{"compound": "α-cristobalite SiO2(101) with 4.9 Si-CH3 per nm²", "system": "N atom (in C4H12N2Sn, which has no bond to the surface; bonded to 2 C and Sn; one of 2 alike) of reacted Sn(NMe2)4 (split into C7H21N3Sn (with CH3 from the slab, with no bond to the surface) and C2H6N (on Si)), coverage 0.61 per nm²", "method": "r2SCAN on r2SCAN+rVV10 geometries", "remark": "other products may be lower", "N Bader charge (ground state) [e]": -1.27, "net Bader charge of the core-ionized nitrogen atom, core-hole charge included [e]": -1.19, "core-hole-induced increase in the adsorbate's Bader electron count (overestimates CT)": 0.09, "initial-state ΔBE(N 1s) range across like atoms (max − min) [eV]": 0.13}
{"compound": "beta-silicon nitride", "space_group": "P63/m, #176", "system": "C dopant on a Si site complexed with a N vacancy, charge +3, on the N site with 3 Si at 1.73 Å, atom: N with 1 C at 1.40 Å and 2 Si at 1.82 to 1.84 Å, 1.4 Å from the defect", "method": "r²SCAN", "net Bader charge on N in the ground state [e]": -1.81, "N Bader charge variation ΔQ with respect to the perfect lattice [e]": 0.50}
{"compound": "wurtzite aluminum nitride", "system": "Zn dopant on an Al site complexed with a N vacancy, charge 0, atom: N with 3 Al at 1.85 to 1.86 Å and 1 Zn at 2.02 Å, 2.0 Å from the defect", "method": "r²SCAN", "remark": "the vacancy's electrons may be shared out unevenly", "net Bader charge on N in the ground state [e]": -2.23, "N Bader charge variation ΔQ with respect to the perfect lattice [e]": 0.18}